{"compound": "interstitial H in non-crystalline In-W oxide of metal ratio In:W = 14:1", "method": "DD-PBE0", "remark": "a learned potential made the glass; not checked against measurements; single trapped electrons weren't searched, and may be lower in hybrids", "between-sample standard deviation of the +1/-1 thermodynamic transition level, with each charge state at its energetically most favorable site and the -1 state restricted to the hydride [eV]": 0.17}